Calculated properties

r²SCAN+SOC predicts that a Bi-on-Sn substitution (BiSn) (site 3 of 3) in tetragonal Ni5Sn7 in I4mm (substitution level 1/21) (remark: doubtful: it includes the strain energy of another functional's geometry) has an energy of substitution of 0.99 eV.
GAM predicts that ZrRhAs in F-43m has an aggregate compressional wave velocity VP of 5.048 km s⁻¹, a polycrystalline transverse sound velocity of 2.591 km s⁻¹ and a Debye temperature from elastic constants of 323.7 K.
PET-OMAD-S (machine-learned potential) predicts that a neutral H interstitial defect (H_i) in tetragonal TaVRh6 in P4/mmm (supercell size: 32 atoms, reference: pure elements) has a formation enthalpy of 0.10 eV.
r²SCAN+SOC gives Pt substituting for Au (8-fold site) in Mg4Au3Bi in R-3m (16.7% Pt) a density of electronic states g(E) within roughly 0.4 eV on either side of the Fermi level of 0.295 states/eV per atom.
BEEF-vdW predicts that an I-on-Te substitution (I_Te) (site 3 of 3) in orthorhombic Ag3VTe4 in Pmn21 (substitution level 1/16) has a total spin moment ms of the cell of 1 μ_B and a largest atomic spin magnetic moment of 1.405 μ_B.
DFT (LDA) predicts that monoclinic PbTiO3(010) surface in C2/m (slab thickness = 7.6 Å) has a calculated direct gap Eg,dir of 2.502 eV.
EAM (force field) predicts that hexagonal Cu11Al in P-62m has an atomic volume of 11.7 Å3/atom.
PBEsol+D3(BJ) predicts that monoclinic CdHgZn2Te2Se2 in Pm (remark: doubtful: it includes the strain energy of another functional's geometry) has an excess enthalpy over a mechanical mixture of Pm CdHgZn2Te4 and Pm CdHgZn2Se4 of 11.50 meV/atom.
N12 predicts that a Pb-on-Al substitution (PbAl) (site 2 of 2) in orthorhombic Al2PSb in Pmc21 (substitution level 1/16) has an energy of substitution of 1.41 eV.
hybrid DFT (HSE06) gives a Rh-on-In substitution (RhIn) in trigonal InSiTe3 in P-31m (substitution level 1/6) (remark: doubtful: it includes the strain energy of another functional's geometry) an energy of substitution of -0.53 eV.
hybrid DFT (HSE06) gives Co substituting for Zn (site 2 of 3) in Zn2SiO4-V in Imma (1 in 8) (remark: doubtful: it includes the strain energy of another functional's geometry) an energy of substitution of -0.32 eV.
DFT-PBEsol predicts that a neutral vacancy on the P sublattice (VP) (site 4 of 8) in trigonal GaAl7P8 in P3m1 (64-atom host supercell) (remark: doubtful: the moment doesn't fit the electron count, so bands are partly filled on this k-mesh) has a total spin moment ms of the cell of 0.556 μ_B and a largest atomic spin magnetic moment of 0.045 μ_B.
DFT (LDA) gives trigonal SrMg2As2(11-20) surface in P-3m1 (slab thickness = 13.2 Å) (remark: doubtful: it includes the strain energy of another functional's geometry) a specific surface energy of 0.90 J/m^2.
hybrid DFT (HSE06) predicts that the neutral S self-interstitial (S_i) in monoclinic Zn7S5Te2 in Cm (28-atom host supercell) has a calculated max. energy gap near EF of 2.028 eV and a calculated gap between the highest occupied and lowest unoccupied levels of 2.028 eV.
DFT (r2SCAN) gives triclinic KGeTe3(001) surface in P-1 (slab thickness = 6.5 Å) a specific surface energy of 0.25 J/m^2.
DFT-PBEsol gives neutral Cd on the Te site (CdTe) (next to 2 Cd and 2 Zn) in tetragonal Cd4ZnSeTe4 in I-4m2 (supercell size: 30 atoms, reference: pure elements) a formation enthalpy of 3.06 eV.
DFT (r2SCAN) predicts that tetragonal TaIr8 in I4/mmm has an E_form of -0.27 eV atom⁻¹.
DFT (r2SCAN) predicts that InGa3Al3Sb7 in P1 has an a of 4.395 angstrom, a unit-cell parameter b of 6.202 angstrom and a unit-cell parameter c of 15.84 angstrom.
HISS predicts that hexagonal Hf6PtSe2(10-10) surface in P-62m (slab thickness = 6.4 Å) has a vacuum work function of 3.88 eV.
r²SCAN+rVV10+SOC predicts that a 2D form of 14H-PbI2 in P3m1 (1 layer thick) has a conduction band minimum below the vacuum level of 4.33 eV.
hybrid DFT (HSE06) predicts that Ge substituting for Si in Cu5Si in Cm (1 in 6) has an energy of substitution of 0.23 eV.
hybrid DFT (HSE06) predicts that tetragonal SrMnSb2(100) surface in P4/nmm (slab thickness = 4.4 Å) (remark: not the ground state) has a net magnetization of 1.22 Bohr magnetons per atom.
DFT-PBEsol predicts that tetragonal Mg4RhCu in I422 has a bulk elastic modulus of 67 GPa.
hybrid DFT (HSE06) predicts that a Zn-on-Ga substitution (ZnGa) in orthorhombic YCu4Ga in Cmmm (substitution level 1/6) has a density of electronic states g(E) within roughly 0.4 eV on either side of the Fermi level of 0.385 states/eV per atom.
PBEsol+DMFT gives a neutral Sc vacancy in ScRh3B4 in P63/m (32-atom cell) a max. long-lived d moment (PM state) of 0.050 μ_B and a maximum equal-time d-shell moment of 1.266 μ_B.
HISS gives a 2D form of triclinic ZnPS3 in P-1 (1 layer thick) a calculated direct gap Eg,dir of 4.924 eV.
MS1 predicts that monoclinic PtAuAl2 in P21/c has a density of electronic states g(E) within roughly 0.4 eV on either side of the Fermi level of 0.228 states/eV per atom.
DFT-PBEsol predicts that orthorhombic Fe6In2SnPb3 in Imm2 (remark: not the ground state) has an E_form of 0.20 eV atom⁻¹.
SevenNet-0 (machine-learned potential) predicts that neutral Ge on the Pd site (GePd) in tetragonal YPdZnGe2 in I-4m2 (supercell size: 25 atoms, reference: pure elements) has a formation enthalpy of 1.93 eV.
HISS gives tetragonal HfPdZn4(101) surface in P4/mmm (slab thickness = 11.5 Å) a density of electronic states g(E) within roughly 0.2 eV on either side of the Fermi level of 0.398 states/eV per atom.
GW (G₀W₀@r²SCAN) predicts that tetragonal LiAlO2(110) surface in I41/amd (slab thickness = 6.9 Å) (remark: doubtful) has a calculated direct gap Eg,dir of 6.573 eV.
DFT (r2SCAN) predicts that a Cd-on-Sn substitution (CdSn) (site 1 of 8) in trigonal AuCuSn2 in P3m1 (substitution level 1/24) has an a of 4.246 angstrom, a unit-cell parameter c of 21.15 angstrom, a mean dopant-site bond length (CN = 6) of 2.804 angstrom and a relative change in volume per atom of -0.268 %.